Calculated properties

Compound	Functional	Remark	net charge of the adsorbed species by Bader analysis [e]	Change in work function due to adsorption of one adsorbate per 1.02 nm² [eV]	Highest adsorbate normal-mode frequency (harmonic approximation) [cm⁻¹]
Ru(CH3)(CO)/Ru(0001) adsorption system	rev-vdW-DF2	some starts fell apart, so it may be short-lived	-0.29	-0.06	2984